{"compound": "HfSnS2Te2", "space_group": "P-3m1, #164", "method": "HSE06+D3(BJ)", "density of states within about 0.4 eV of the Fermi level [states/eV per atom]": 0.154}